First-principles data

tetragonal Bi1 Pd5 Si1 (P4/mmm, tetragonal)
functional: DFT (r2SCAN)
bulk modulus: 152 GPa

orthorhombic Sb1 Se1 (Imm2, orthorhombic)
functional: r2SCAN+rVV10
bulk modulus: 27 GPa

orthorhombic Ru6 Ta1 Y5 (Immm, orthorhombic)
functional: DFT (r2SCAN)
bulk modulus: 135 GPa

monoclinic Ba1 F5 In1 (C2/c, monoclinic)
functional: DFT (r2SCAN)
bulk modulus: 57 GPa